DFT results

Task: estimate the optB88-vdW//rev-vdW-DF2 result for CH3 adsorbed on Si-terminated NiSi2(111) precovered with 3.5 CH3 per nm² (surface cell area 1.15 nm²) (remark: the same calculation in rev-vdW-DF2 missed its lab check on clean surfaces).
Answer: adsorption energy (negative if bound) -2.53 eV and change in adsorption energy from the clean surface (positive if weaker) 0.16 eV

Q: What does DD-r2SCAN give for a pair made of a Si-on-In substitution and a P vacancy (SiIn–VP) in zinc-blende indium(III) phosphide in F-43m (minimum-energy configuration at every charge state) (remark: the pair may not be bound)?
A: The relaxation volume (charge +2, Fermi level at the valence band top) is -3.3 Å³, the relaxation volume (charge +2, Fermi level at the conduction band bottom) is 24.8 Å³, the slope of the formation energy with tensile biaxial strain in the (001) plane (charge +2, Fermi level at the valence band top) is 13 meV/%, the slope of the formation energy with tensile strain under uniaxial stress along [110] (charge +2, Fermi level at the valence band top, minimum over orientations) is -8 meV/% and the slope of the formation energy with tensile strain under uniaxial stress along [110] (charge +2, Fermi level at the valence band top, maximum over orientations) is 21 meV/%.